Relaxed structures from a DFT study of the reaction AlMe3 → AlMe2* + Me* (dissociative adsorption) on bare Cu(110)

They can include metastable forms and reference structures, such as a clean host or a free molecule. Learned potentials proposed many of the starting structures, and made any amorphous part.

A slab (AlC3Cu72H9), relaxed in r2SCAN+rVV10 with the first 24 atoms held:
85
Lattice="10.07 0 0 0 10.6809 0 0 0 22.5" pbc="T T F"
Cu 1.259 1.78 6
Cu 3.776 1.78 6
Cu 6.294 1.78 6
Cu 8.811 1.78 6
Cu 1.259 5.34 6
Cu 3.776 5.34 6
Cu 6.294 5.34 6
Cu 8.811 5.34 6
Cu 1.259 8.901 6
Cu 3.776 8.901 6
Cu 6.294 8.901 6
Cu 8.811 8.901 6
Cu 0 0 7.259
Cu 2.518 0 7.259
Cu 5.035 0 7.259
Cu 7.552 0 7.259
Cu 0 3.56 7.259
Cu 2.518 3.56 7.259
Cu 5.035 3.56 7.259
Cu 7.552 3.56 7.259
Cu 0 7.121 7.259
Cu 2.518 7.121 7.259
Cu 5.035 7.121 7.259
Cu 7.552 7.121 7.259
Cu 1.259 1.78 8.505
Cu 3.778 1.773 8.513
Cu 6.292 1.778 8.518
Cu 8.812 1.78 8.52
Cu 1.262 5.345 8.516
Cu 3.775 5.343 8.512
Cu 6.294 5.337 8.518
Cu 8.81 5.339 8.518
Cu 1.266 8.898 8.516
Cu 3.772 8.906 8.523
Cu 6.29 8.903 8.514
Cu 8.812 8.9 8.52
Cu 5.034 7.118 9.746
Cu 0.005 -0.001 9.758
Cu 2.512 0.007 9.803
Cu 5.036 0.002 9.795
Cu 7.55 0.004 9.756
Cu 2.52 3.559 9.75
Cu 5.037 3.555 9.756
Cu 7.549 3.556 9.758
Cu 10.068 3.571 9.752
Cu 0.002 7.114 9.759
Cu 2.521 7.118 9.814
Cu 7.553 7.112 9.755
Cu 1.245 1.798 11.04
Cu 6.313 8.897 11.042
Cu 3.782 1.771 11.071
Cu 6.286 1.776 11.085
Cu 8.804 1.803 11.068
Cu 1.268 5.347 11.078
Cu 3.781 5.331 11.059
Cu 6.298 5.326 11.072
Cu 8.81 5.326 11.072
Cu 1.25 8.89 11.058
Cu 3.774 8.911 11.085
Cu 8.809 8.891 11.073
Cu 7.568 0.007 12.191
Cu 10.028 0.015 12.177
Cu 0.003 3.566 12.211
Cu 2.519 3.553 12.191
Cu 5.032 3.558 12.211
Cu 7.548 3.558 12.224
Cu 5.068 7.113 12.169
Cu 7.558 7.106 12.207
Cu 10.053 7.108 12.194
Cu 2.459 0.055 12.283
Cu 2.542 7.115 12.321
Cu 5.054 10.658 12.281
Al 3.476 9.061 13.689
H 2.305 6.424 14.145
H 5.772 10.49 14.218
H 1.975 0.899 14.309
C 2.037 10.486 14.348
C 2.767 7.347 14.549
H 1.027 10.08 14.456
H 5.89 8.794 14.621
C 5.18 9.626 14.587
H 3.631 6.983 15.112
H 2.017 7.729 15.251
H 2.548 10.306 15.307
H 4.921 9.91 15.616

A slab (AlC3Cu72H9), relaxed in r2SCAN+rVV10 with the first 24 atoms held:
85
Lattice="10.07 0 0 0 10.6809 0 0 0 22.5" pbc="T T F"
Cu 1.259 1.78 6
Cu 3.776 1.78 6
Cu 6.294 1.78 6
Cu 8.811 1.78 6
Cu 1.259 5.34 6
Cu 3.776 5.34 6
Cu 6.294 5.34 6
Cu 8.811 5.34 6
Cu 1.259 8.901 6
Cu 3.776 8.901 6
Cu 6.294 8.901 6
Cu 8.811 8.901 6
Cu 0 0 7.259
Cu 2.518 0 7.259
Cu 5.035 0 7.259
Cu 7.552 0 7.259
Cu 0 3.56 7.259
Cu 2.518 3.56 7.259
Cu 5.035 3.56 7.259
Cu 7.552 3.56 7.259
Cu 0 7.121 7.259
Cu 2.518 7.121 7.259
Cu 5.035 7.121 7.259
Cu 7.552 7.121 7.259
Cu 1.266 1.783 8.516
Cu 3.772 1.775 8.523
Cu 6.29 1.778 8.513
Cu 8.812 1.781 8.52
Cu 1.261 5.336 8.515
Cu 3.775 5.338 8.512
Cu 6.294 5.343 8.518
Cu 8.81 5.341 8.518
Cu 1.259 8.901 8.505
Cu 3.777 8.908 8.513
Cu 6.292 8.903 8.518
Cu 8.812 8.901 8.52
Cu 5.034 3.562 9.747
Cu 0.004 0.001 9.758
Cu 5.036 -0.001 9.792
Cu 0.002 3.567 9.759
Cu 2.521 3.564 9.815
Cu 7.553 3.569 9.755
Cu 2.52 7.121 9.75
Cu 5.036 7.125 9.756
Cu 7.549 7.124 9.758
Cu 10.068 7.111 9.752
Cu 2.512 10.675 9.803
Cu 7.55 10.677 9.756
Cu 6.313 1.784 11.041
Cu 1.245 8.883 11.041
Cu 1.25 1.791 11.059
Cu 3.773 1.771 11.086
Cu 8.809 1.789 11.073
Cu 1.267 5.335 11.076
Cu 3.781 5.35 11.059
Cu 6.297 5.354 11.073
Cu 8.809 5.355 11.072
Cu 3.782 8.909 11.07
Cu 6.286 8.905 11.084
Cu 8.803 8.878 11.067
Cu 5.066 3.567 12.172
Cu 7.557 3.574 12.206
Cu 10.051 3.573 12.193
Cu 0.003 7.115 12.211
Cu 2.519 7.128 12.191
Cu 5.031 7.124 12.211
Cu 7.548 7.122 12.224
Cu 7.567 10.674 12.192
Cu 10.029 10.665 12.177
Cu 5.054 0.021 12.273
Cu 2.54 3.568 12.324
Cu 2.463 10.626 12.285
Al 3.464 1.634 13.69
H 2.293 4.289 14.139
H 5.766 0.259 14.239
C 2.044 0.186 14.35
H 2.016 9.772 14.329
H 1.022 0.564 14.454
C 2.699 3.337 14.537
C 5.168 1.117 14.608
H 5.867 1.96 14.624
H 1.901 2.954 15.181
H 3.54 3.658 15.16
H 2.548 0.398 15.307
H 4.922 0.847 15.643

A slab (AlC3Cu72H9), relaxed in r2SCAN+rVV10 with the first 24 atoms held:
85
Lattice="10.07 0 0 0 10.6809 0 0 0 22.5" pbc="T T F"
Cu 1.259 1.78 6
Cu 3.776 1.78 6
Cu 6.294 1.78 6
Cu 8.811 1.78 6
Cu 1.259 5.34 6
Cu 3.776 5.34 6
Cu 6.294 5.34 6
Cu 8.811 5.34 6
Cu 1.259 8.901 6
Cu 3.776 8.901 6
Cu 6.294 8.901 6
Cu 8.811 8.901 6
Cu 0 0 7.259
Cu 2.518 0 7.259
Cu 5.035 0 7.259
Cu 7.552 0 7.259
Cu 0 3.56 7.259
Cu 2.518 3.56 7.259
Cu 5.035 3.56 7.259
Cu 7.552 3.56 7.259
Cu 0 7.121 7.259
Cu 2.518 7.121 7.259
Cu 5.035 7.121 7.259
Cu 7.552 7.121 7.259
Cu 1.258 1.773 8.513
Cu 3.776 1.779 8.506
Cu 6.293 1.78 8.52
Cu 8.813 1.778 8.519
Cu 1.26 5.343 8.512
Cu 3.774 5.345 8.515
Cu 6.295 5.339 8.518
Cu 8.811 5.338 8.517
Cu 1.263 8.905 8.525
Cu 3.769 8.898 8.515
Cu 6.294 8.9 8.52
Cu 8.815 8.903 8.515
Cu 0 7.118 9.749
Cu 0 0.001 9.786
Cu 2.522 0.005 9.806
Cu 5.031 0 9.759
Cu 7.555 0.004 9.758
Cu 2.516 3.559 9.75
Cu 5.036 3.568 9.752
Cu 7.556 3.557 9.759
Cu 10.068 3.556 9.755
Cu 2.514 7.118 9.816
Cu 5.033 7.115 9.758
Cu 7.553 7.113 9.755
Cu 3.787 1.794 11.045
Cu 8.793 8.898 11.045
Cu 1.253 1.774 11.069
Cu 6.3 1.801 11.069
Cu 8.817 1.778 11.084
Cu 1.254 5.333 11.06
Cu 3.77 5.345 11.073
Cu 6.296 5.326 11.071
Cu 8.808 5.328 11.072
Cu 1.259 8.909 11.089
Cu 3.784 8.892 11.058
Cu 6.297 8.894 11.073
Cu 5.073 0.013 12.179
Cu 7.54 0.008 12.196
Cu 0.004 3.559 12.211
Cu 2.516 3.555 12.191
Cu 5.032 3.565 12.21
Cu 7.556 3.559 12.224
Cu 5.057 7.11 12.189
Cu 7.548 7.107 12.206
Cu 10.041 7.114 12.176
Cu 2.561 0.049 12.292
Cu 2.5 7.111 12.323
Cu 10.05 10.665 12.259
Al 1.575 9.029 13.704
H 2.817 6.394 14.135
H 2.952 0.936 14.336
H 9.361 10.342 14.315
C 2.959 10.522 14.356
C 2.416 7.347 14.531
H 3.991 10.176 14.474
H 9.244 8.624 14.613
C 9.943 9.465 14.655
H 3.231 7.754 15.136
H 1.601 7.029 15.19
H 2.449 10.292 15.306
H 0.104 9.672 15.709

A slab (AlC3Cu72H9), relaxed in r2SCAN+rVV10 with the first 24 atoms held:
85
Lattice="10.07 0 0 0 10.6809 0 0 0 22.5" pbc="T T F"
Cu 1.259 1.78 6
Cu 3.776 1.78 6
Cu 6.294 1.78 6
Cu 8.811 1.78 6
Cu 1.259 5.34 6
Cu 3.776 5.34 6
Cu 6.294 5.34 6
Cu 8.811 5.34 6
Cu 1.259 8.901 6
Cu 3.776 8.901 6
Cu 6.294 8.901 6
Cu 8.811 8.901 6
Cu 0 0 7.259
Cu 2.518 0 7.259
Cu 5.035 0 7.259
Cu 7.552 0 7.259
Cu 0 3.56 7.259
Cu 2.518 3.56 7.259
Cu 5.035 3.56 7.259
Cu 7.552 3.56 7.259
Cu 0 7.121 7.259
Cu 2.518 7.121 7.259
Cu 5.035 7.121 7.259
Cu 7.552 7.121 7.259
Cu 1.263 1.775 8.53
Cu 3.776 1.775 8.523
Cu 6.29 1.778 8.524
Cu 8.812 1.776 8.518
Cu 1.256 5.342 8.518
Cu 3.779 5.339 8.511
Cu 6.293 5.335 8.515
Cu 8.812 5.336 8.52
Cu 1.259 8.904 8.516
Cu 3.774 8.907 8.508
Cu 6.296 8.909 8.511
Cu 8.809 8.909 8.516
Cu 2.514 3.563 9.738
Cu 5.034 7.123 9.747
Cu 7.558 7.111 9.749
Cu 0.002 -0.001 9.766
Cu 7.552 0.003 9.8
Cu 0.003 3.554 9.764
Cu 5.029 3.561 9.803
Cu 7.556 3.559 9.76
Cu 2.514 7.126 9.752
Cu 10.068 7.132 9.754
Cu 2.517 10.674 9.796
Cu 5.036 10.678 9.786
Cu 3.766 5.351 11.049
Cu 6.302 8.871 11.029
Cu 1.25 1.77 11.09
Cu 3.78 1.763 11.075
Cu 6.3 1.807 11.066
Cu 8.805 1.77 11.089
Cu 6.289 5.332 11.065
Cu 8.822 5.348 11.067
Cu 1.249 5.361 11.065
Cu 1.264 8.902 11.074
Cu 3.787 8.906 11.064
Cu 8.803 8.894 11.071
Cu 0 3.57 12.216
Cu 2.48 3.581 12.166
Cu 7.575 3.583 12.195
Cu 2.521 7.126 12.205
Cu 5.033 7.106 12.19
Cu 7.553 7.098 12.201
Cu 10.069 7.13 12.216
Cu 10.052 10.662 12.195
Cu 5.02 3.6 12.31
Cu 2.53 10.653 12.287
Cu 5.119 10.664 12.291
Cu 7.528 10.67 12.291
Al 3.771 1.807 13.547
C 6.245 10.48 13.998
H 5.327 4.069 14.242
H 7.315 10.204 14.157
H 2.181 10.399 14.346
H 5.704 9.608 14.377
C 4.77 3.194 14.629
C 2.749 0.579 14.744
H 6.082 0.652 14.659
H 2.012 1.188 15.279
H 5.483 2.665 15.269
H 3.99 3.631 15.261
H 3.452 0.151 15.467

A slab (AlC3Cu72H9), relaxed in r2SCAN+rVV10 with the first 24 atoms held:
85
Lattice="10.07 0 0 0 10.6809 0 0 0 22.5" pbc="T T F"
Cu 1.259 1.78 6
Cu 3.776 1.78 6
Cu 6.294 1.78 6
Cu 8.811 1.78 6
Cu 1.259 5.34 6
Cu 3.776 5.34 6
Cu 6.294 5.34 6
Cu 8.811 5.34 6
Cu 1.259 8.901 6
Cu 3.776 8.901 6
Cu 6.294 8.901 6
Cu 8.811 8.901 6
Cu 0 0 7.259
Cu 2.518 0 7.259
Cu 5.035 0 7.259
Cu 7.552 0 7.259
Cu 0 3.56 7.259
Cu 2.518 3.56 7.259
Cu 5.035 3.56 7.259
Cu 7.552 3.56 7.259
Cu 0 7.121 7.259
Cu 2.518 7.121 7.259
Cu 5.035 7.121 7.259
Cu 7.552 7.121 7.259
Cu 1.261 1.786 8.508
Cu 3.776 1.784 8.516
Cu 6.295 1.788 8.516
Cu 8.809 1.789 8.511
Cu 1.259 5.336 8.523
Cu 3.772 5.335 8.53
Cu 6.293 5.337 8.518
Cu 8.815 5.338 8.524
Cu 1.256 8.899 8.512
Cu 3.779 8.902 8.518
Cu 6.292 8.897 8.52
Cu 8.812 8.895 8.515
Cu 0.001 0.002 9.747
Cu 2.52 7.123 9.738
Cu 7.547 10.671 9.75
Cu 2.52 0.006 9.752
Cu 5.037 0.011 9.754
Cu 2.518 3.553 9.796
Cu 5.033 3.559 9.766
Cu 7.553 3.563 9.799
Cu 10.068 3.557 9.785
Cu 0.006 7.121 9.803
Cu 5.031 7.115 9.764
Cu 7.548 7.119 9.76
Cu 8.802 1.75 11.029
Cu 1.269 8.911 11.049
Cu 1.247 1.786 11.064
Cu 3.771 1.781 11.074
Cu 6.302 1.774 11.071
Cu 1.255 5.323 11.074
Cu 3.785 5.33 11.09
Cu 6.299 5.33 11.089
Cu 8.804 5.367 11.065
Cu 3.785 8.922 11.065
Cu 6.284 8.908 11.067
Cu 8.817 8.891 11.066
Cu 2.514 0.006 12.205
Cu 5.036 0.009 12.216
Cu 5.053 3.541 12.195
Cu 2.555 7.142 12.165
Cu 5.035 7.13 12.216
Cu 7.53 7.142 12.195
Cu 0.002 10.667 12.19
Cu 7.552 10.658 12.201
Cu 2.504 3.529 12.289
Cu 7.577 3.55 12.291
Cu 9.985 3.545 12.291
Cu 0.016 7.158 12.309
Al 1.27 5.37 13.546
C 8.859 3.364 13.999
H 7.79 3.084 14.159
H 9.786 7.628 14.245
H 2.856 3.269 14.336
H 9.405 2.496 14.38
C 0.273 6.753 14.633
C 2.292 4.133 14.735
H 9.018 4.221 14.654
H 3.034 4.737 15.268
H 9.632 6.224 15.273
H 1.053 7.192 15.264
H 1.59 3.708 15.46

A slab (AlC3Cu72H9), relaxed in r2SCAN+rVV10 with the first 24 atoms held:
85
Lattice="10.07 0 0 0 10.6809 0 0 0 22.5" pbc="T T F"
Cu 1.259 1.78 6
Cu 3.776 1.78 6
Cu 6.294 1.78 6
Cu 8.811 1.78 6
Cu 1.259 5.34 6
Cu 3.776 5.34 6
Cu 6.294 5.34 6
Cu 8.811 5.34 6
Cu 1.259 8.901 6
Cu 3.776 8.901 6
Cu 6.294 8.901 6
Cu 8.811 8.901 6
Cu 0 0 7.259
Cu 2.518 0 7.259
Cu 5.035 0 7.259
Cu 7.552 0 7.259
Cu 0 3.56 7.259
Cu 2.518 3.56 7.259
Cu 5.035 3.56 7.259
Cu 7.552 3.56 7.259
Cu 0 7.121 7.259
Cu 2.518 7.121 7.259
Cu 5.035 7.121 7.259
Cu 7.552 7.121 7.259
Cu 1.257 1.791 8.502
Cu 3.776 1.783 8.505
Cu 6.296 1.787 8.515
Cu 8.81 1.796 8.521
Cu 1.266 5.337 8.531
Cu 3.771 5.34 8.531
Cu 6.29 5.336 8.522
Cu 8.812 5.332 8.523
Cu 1.254 8.893 8.508
Cu 3.776 8.898 8.504
Cu 6.297 8.897 8.522
Cu 8.809 8.893 8.522
Cu 2.517 0.003 9.734
Cu 5.043 0.002 9.747
Cu 10.057 0.002 9.738
Cu 7.541 0.001 9.757
Cu 0.01 3.571 9.801
Cu 2.515 3.55 9.805
Cu 5.034 3.557 9.755
Cu 7.55 3.562 9.799
Cu 0.008 7.108 9.765
Cu 2.517 7.127 9.802
Cu 5.032 7.121 9.754
Cu 7.547 7.116 9.764
Cu 1.227 1.759 11.035
Cu 3.794 1.759 11.035
Cu 8.794 1.756 11.047
Cu 1.245 8.933 11.031
Cu 3.793 8.92 11.043
Cu 6.293 1.799 11.086
Cu 3.763 5.34 11.065
Cu 6.321 5.329 11.076
Cu 8.822 5.355 11.065
Cu 6.278 8.893 11.081
Cu 8.793 8.911 11.061
Cu 1.275 5.326 11.158
Cu 2.513 0.006 12.182
Cu 5.034 0.006 12.208
Cu 5.042 3.6 12.203
Cu 5.043 7.072 12.21
Cu 7.547 7.136 12.213
Cu 10.05 7.166 12.19
Cu 7.536 10.67 12.21
Cu 10.058 10.666 12.2
Cu 2.485 3.399 12.277
Cu 9.995 3.527 12.295
Cu 7.586 3.555 12.315
Cu 2.491 7.272 12.283
Al 3.266 5.328 13.459
C 8.866 3.559 14.003
H 2.552 2.691 14.222
H 2.633 7.965 14.246
H 7.807 3.44 14.313
H 9.204 4.497 14.447
H 9.382 2.708 14.458
C 2.743 3.718 14.576
C 2.808 6.935 14.6
H 3.604 3.606 15.247
H 1.872 4.017 15.165
H 1.943 6.657 15.209
H 3.685 7.029 15.253

A slab (AlC3Cu72H9), relaxed in r2SCAN+rVV10 with the first 24 atoms held:
85
Lattice="10.07 0 0 0 10.6809 0 0 0 22.5" pbc="T T F"
Cu 1.259 1.78 6
Cu 3.776 1.78 6
Cu 6.294 1.78 6
Cu 8.811 1.78 6
Cu 1.259 5.34 6
Cu 3.776 5.34 6
Cu 6.294 5.34 6
Cu 8.811 5.34 6
Cu 1.259 8.901 6
Cu 3.776 8.901 6
Cu 6.294 8.901 6
Cu 8.811 8.901 6
Cu 0 0 7.259
Cu 2.518 0 7.259
Cu 5.035 0 7.259
Cu 7.552 0 7.259
Cu 0 3.56 7.259
Cu 2.518 3.56 7.259
Cu 5.035 3.56 7.259
Cu 7.552 3.56 7.259
Cu 0 7.121 7.259
Cu 2.518 7.121 7.259
Cu 5.035 7.121 7.259
Cu 7.552 7.121 7.259
Cu 1.256 1.786 8.511
Cu 3.779 1.783 8.514
Cu 6.291 1.776 8.523
Cu 8.812 1.778 8.51
Cu 1.26 5.331 8.511
Cu 3.778 5.339 8.511
Cu 6.296 5.345 8.523
Cu 8.807 5.337 8.512
Cu 1.257 8.904 8.532
Cu 3.772 8.899 8.529
Cu 6.294 8.901 8.524
Cu 8.817 8.905 8.529
Cu 2.519 0.008 9.747
Cu 10.066 7.113 9.745
Cu 5.032 -0.001 9.767
Cu 7.553 0.001 9.763
Cu 10.065 0.005 9.815
Cu 2.526 3.56 9.782
Cu 5.036 3.57 9.761
Cu 7.55 3.555 9.758
Cu 10.063 3.561 9.784
Cu 2.522 7.112 9.767
Cu 5.035 7.118 9.764
Cu 7.557 7.121 9.767
Cu 1.262 1.776 11.035
Cu 1.258 5.342 11.035
Cu 3.775 1.809 11.069
Cu 6.287 1.793 11.069
Cu 8.819 1.791 11.07
Cu 3.763 5.329 11.08
Cu 6.296 5.337 11.072
Cu 8.814 5.32 11.068
Cu 1.26 8.902 11.078
Cu 3.791 8.889 11.086
Cu 6.293 8.894 11.09
Cu 8.803 8.91 11.093
Cu 2.556 0.004 12.178
Cu 5.034 0.015 12.215
Cu 7.526 0.021 12.191
Cu 5.028 3.569 12.21
Cu 7.556 3.558 12.202
Cu 2.506 7.115 12.237
Cu 5.04 7.097 12.212
Cu 7.557 7.105 12.219
Cu 10.05 7.108 12.192
Cu 0.006 0.041 12.326
Cu 0.043 3.559 12.293
Cu 2.465 3.562 12.308
Al 1.162 8.94 13.586
C 1.294 3.538 13.991
H 9.585 0.626 14.2
H 0.222 3.574 14.284
H 1.689 2.624 14.441
H 1.741 4.42 14.458
C 0.079 10.415 14.532
H 2.713 7.112 14.707
C 2.068 7.937 15.033
H 9.424 9.814 15.092
H 0.831 0.121 15.227
H 2.702 8.628 15.601
H 1.324 7.513 15.715
